Calculated properties

G0W0@r2SCAN (with r2SCAN's spin-orbit coupling added) gives HfTaONSe2 (P21) a calculated minimum direct band gap (G0W0+SOC) of 2.62 eV and a smallest vertical gap minus band gap by single-shot GW including spin-orbit effects of 0.37 eV.